Simulation summary

r2SCAN+U run on Ba4 Cu3 F2 O6 (space group I4/mmm) finished: bulk modulus = 95 GPa
r2SCAN run on Ca9 Li2 Ni4 O32 Pb1 Si8 (space group P1) finished: bulk modulus = 103 GPa
r2SCAN+rVV10 run on B3 zinc oxide finished: bulk modulus = 154 GPa; vs experimental value: ZnO (wurtzite, P63mc): bulk modulus = 142.56 GPa (single crystal, 298 K, adiabatic, Hill average, ultrasonic pulse)
r2SCAN+U+rVV10 run on O14 V2 W3 (space group R-3m) finished: bulk modulus = 60 GPa
r2SCAN+rVV10 run on Ge2 Sr5 Te2 (space group Cmce) finished: bulk modulus = 38 GPa
r2SCAN run on Hf1 Ir3 La4 O14 (space group R-3m) finished: bulk modulus = 192 GPa
r2SCAN run on W2MoN3 (space group P4/mmm) finished: bulk modulus = 360 GPa
r2SCAN run on Al2 B6 Co14 Ni6 Y1 (space group R3m) finished: bulk modulus = 216 GPa